Simulation summary

Calculations on a ferroelectric o-phase (Pca21) Hf₀.₅Zr₀.₅O₂ (001) layer between two grounded Mo (110) contacts (8 cation planes thick, ordered alloy, bcc Mo strained to fit the film, abrupt single-domain model, polarization counted from cubic fluorite, with 1/2 O removed for each outermost cation at its top interface, polarized away from the top interface) with RPBE on r2SCAN+rVV10 geometries (remark: the same calculation in HSE06 missed its lab check) yield an electron SBH at the interface on the tail side of the polarization vector of 1.32 eV, a Φn (P pointing toward the interface) of 1.28 eV, a Schottky barrier for holes ΦBp (P away from the contact) of 2.84 eV and a hole Schottky barrier height with polarization pointing toward the interface of 2.88 eV.
Calculations on the Pt(111)/w-Al₀.₆₇Sc₀.₃₃N(0001)/Pt(111) capacitor in short circuit (8 cation planes thick, ordered alloy with zigzag chains of the rarer cation, fcc Pt strained to fit the film, single domain, with 1 N added for each outermost cation at its top interface, polarized toward the top interface) with PBEsol with a finer k-mesh on r2SCAN+rVV10 geometries (remark: the same calculation in HSE06 missed its lab check) yield an electron SBH at the interface on the tail side of the polarization vector of 1.45 eV, a Φn (P pointing toward the interface) of 1.43 eV, a Schottky barrier for holes ΦBp (P away from the contact) of 1.30 eV and a hole Schottky barrier height with polarization pointing toward the interface of 1.31 eV.
Calculations on a short-circuited capacitor of tetragonal P42/nmc HfO₂(100) with Ti-terminated TiN(111) electrodes (8 cation planes thick, clamped to the polar phase's lattice, pseudocubic indices, fourfold axis in the plane along the polar phase's long axis, rock-salt TiN strained to fit the film, abrupt single-domain model) with LDA on r2SCAN+rVV10 geometries (remark: the same calculation in HSE06 missed its lab check) yield an n-type Schottky barrier height ΦBn (mean of the two interfaces) of 0.60 eV and a hole injection barrier averaged over the top and bottom electrodes of 3.83 eV.
Calculations on (0001)-oriented wurtzite AlN between short-circuited titanium-terminated TiN(111) electrodes (8 cation layers thick, rock-salt TiN strained to match the film, abrupt interfaces, single domain) with LDA on r2SCAN+rVV10 geometries (remark: the same calculation in HSE06 missed its lab check; sensitive to spin) yield an electron SBH at the interface on the tail side of the polarization vector of 1.94 eV, a Φn (P pointing toward the interface) of 2.19 eV, a Schottky barrier for holes ΦBp (P away from the contact) of 2.40 eV and a hole Schottky barrier height with polarization pointing toward the interface of 2.14 eV.